Simulation summary

formula  system  functional  remark  bond length Mo-H [Å]  bond length Mo-O [Å]  shortest bond length Mo-Mo [Å]  longest bond length Mo-Mo [Å]
Mo(110), with half a layer of O in threefold hollows (2×1)  surface Mo atom (bonded to H, O and 10 Mo; 1.1 Å below the adsorbate-free surface's top heavy atom) beside the adsorbed product of the step N2H4 → NHNH2* + H* (N2H4 dissociates at a bond to H), coverage 0.89 per nm²  r²SCAN+rVV10  the product may have lower forms  1.83  2.05  2.66  3.19